{"compound": "Ag6CrSiO8", "space_group": "No. 141", "method": "r2SCAN + spin-orbit coupling", "remark": "The undoped crystal's own electrons and holes change the coefficient by 10 μV/K or more up to 10²⁰ per cm³ at 300 K, up to 10²⁰ at 600 K and up to 10²¹ at 900 K, and the second set's often at heavier doping and lower temperature too. Those values, of which some even have their sign reversed, hang on the gap, and on giving electrons and holes the same relaxation time. r2SCAN can close a real gap. HSE06 gives these bands a gap of 0.68 eV", "intrinsic a-axis conductivity normalised by the relaxation time τ at 300 K [×10¹⁸ per Ω m s]": 3.1, "intrinsic a-axis conductivity normalised by the relaxation time τ at 600 K [×10¹⁸ per Ω m s]": 5.5, "intrinsic a-axis conductivity normalised by the relaxation time τ at 900 K [×10¹⁸ per Ω m s]": 8.0, "undoped electrical conductivity over relaxation time along the c axis at 300 K [×10¹⁸ per Ω m s]": 4.1, "undoped electrical conductivity over relaxation time along the c axis at 600 K [×10¹⁸ per Ω m s]": 7.0, "undoped electrical conductivity over relaxation time along the c axis at 900 K [×10¹⁸ per Ω m s]": 10}